alpha-Al2O3 (R-3c), Ga on Al's site next to La on Al's site, in its lowest form at each charge by HSE06 (remark: not checked against measurements) => defect relaxation volume in charge state +1 at EF = E_VBM 21.4 Å³, relaxation volume ΔV_rel of the +1 charge state, Fermi energy at the conduction band edge 29.6 Å³
clean GaN (101̄0), reaction AsH3(g) → AsH2* + H* (dissociative adsorption; AsH2 goes to the Ga atom and H to the N atom) at two top atoms that face each other across a trough (bare Ga and bare N), 1.32 nm² surface cell by RPBE//r2SCAN+rVV10 (remark: not checked against measurements) => E_ads of the unreacted molecule (negative = bound) -0.25 eV, E_rxn (product vs. separated reactants) -1.40 eV
hydrolysis of Ge(OH)₃–SiH₃ (a cluster mimicking SiGe) at the Ge–Si bond promoted by NH₃(aq), 3 additional explicit H₂O, etchant at 1 mol L⁻¹, associative reaction path by ωB97M-V/C-PCM//B3LYP-D4 (remark: this method missed its lab check) => ΔG of the product complex vs. separated reactants (25 °C) 16.0 kJ/mol
Sn solute at the Σ5 (210)[001] STGB in bcc W, substitutional at W site, 1.11 solute atoms/nm² by LAK + Landauer transport (remark: the same calculation in r2SCAN missed its lab check on pure metals' clean boundaries; may not be converged) => solute contribution to the specific grain boundary resistance 0.090 fΩ m², specific resistance (resistance × area) 1.68 fΩ m², mean electron reflection probability 55.6 %, Landauer conductance per unit cross-sectional area 0.3312 ×10¹⁵ S/m²
amorphous 10:1:1 indium-gallium-zinc oxide, O atom (bonded to 3 In and 1 Zn; 3.37 Å from the defect) at an O vacancy holding one H (charge -1; as H on metal; the missing O was bonded to 3 In and 1 Zn; nearest metals In at 2.1 Å, In at 2.1 Å, Zn at 2.2 Å, In at 2.6 Å and Zn at 3.7 Å) by r²SCAN (remark: not checked against measurements; a learned potential made the glass; it may ionize in a larger cell; metals trap two of the electrons, and in HSE06 such forms are almost never as stable as charge +1; without the cell's charged background, about 0.2 eV higher per unit of positive charge; with the core hole its sign may differ) => initial-state O 1s core-level shift (CLS) from the mean O binding energy in the defect-free film -0.05 eV, defect-induced initial-state shift in the O 1s binding energy of the same atom -0.28 eV
a single Ni adatom at a close-packed step of Pt(100) by RPBE (remark: the same calculation in r2SCAN+rVV10 missed its lab check on barriers) => hop barrier on the terrace at the top of the step 0.889 eV, Ed for hopping along the lower side of the step edge 0.623 eV, descent saddle-point energy for the hop mechanism, relative to the upper-edge adsorption site 0.940 eV, step-edge (Ehrlich–Schwoebel) barrier for interlayer hopping, descent saddle minus terrace saddle 0.071 eV, step-edge exchange barrier for downward transport, referenced to the adatom at the upper edge 0.817 eV, Ehrlich–Schwoebel barrier for exchange (step-descent saddle energy minus terrace saddle energy) -0.051 eV
F-43m ZnTe host with antimony incorporated at 3.12% of the tellurium lattice positions (5.6×10²⁰ cm⁻³), non-SOC calculation, ordered array of charge-neutral dopants, undoped r2SCAN+rVV10 cell parameters by r²SCAN (remark: not checked against measurements) => ΔEV on doping (host-core aligned) 0.148 eV, VBM spectral weight 88 %, proportion of the VBM wavefunction residing on Sb 11 %, dopant-induced CB edge shift (host-core reference) 0.060 eV, band-unfolding weight of the CBM state 97 %, Sb-projected weight of the conduction-band edge 1.0 %
bare (110) facet of InAs, etch step *InBr2 + Br2(g) → *InBr2-Br + Br (on 1 As), where Br is shared with In (Br2 splitting its Br-Br bond; once the site has reacted with 2 Br2), 1.57 nm² surface cell by r2SCAN+rVV10 (remark: not checked against measurements; a higher saddle may lie on the way; a lower path may exist; the saddle covers only a later part of the step; the saddle covers only part of the step; the saddle may be that of another motion) => backward barrier from an intermediate 1.77 eV
Pt on 1L 1T-ZrS₂ (one adsorbed atom) by HSE06+D3(BJ)//r2SCAN+rVV10 (remark: the same calculation in r2SCAN+rVV10 missed its lab check on metal adatoms) => ΔE_ads from the free atom (negative = exothermic) -4.815 eV
a Ga dangling bond (backed by two As and one O) with added SH near the interface of Al2O3 on cation-terminated In0.5Ga0.5As(001), 0.4 Å into the In0.5Ga0.5As from interface 1, the upper cation-terminated (001) face of In0.5Ga0.5As against Al2O3 by HSE06 (remark: one site in one model) => net spin magnetic moment in charge state 0 0.00 μ_B
rhodium monosilicide (Pnma, no. 62), vacancy-mediated Cu diffusion, Rh sublattice, paired with V_Rh, lattice parameters b < a < c by r²SCAN (remark: not checked against measurements; an upper bound; activation energies built on it missed their lab check) => activation energy for migration in the [010] direction 3.03 eV, upper estimate of the hopping barrier for two-dimensional migration within the (001) plane 3.19 eV, upper-bound activation energy for migration in three dimensions 3.56 eV, peak energy of the highest impurity–vacancy exchange step, measured from the most strongly bound impurity–vacancy pair 2.12 eV
reaction Co(iPr-amd)* + O* → Co* + CH3CH(CH3)NC(CH3)(O)NCH(CH3)CH3* on Co(0001), iPr-amd: N,N'-diisopropylacetamidinate by harmonic transition-state theory on rev-vdW-DF2 (remark: this method missed its lab check on barriers; the path's real top is probably higher; only an estimate, as no saddle converged) => 200 °C forward rate constant per site at unit coverages, log10(k/s⁻¹) -9.5, 300 °C forward rate constant per site at unit coverages, log10(k/s⁻¹) -5.8, 400 °C forward rate constant per site at unit coverages, log10(k/s⁻¹) -3.2, log10 of the site-normalized backward rate constant in s⁻¹ at unit coverages, 300 °C 8.3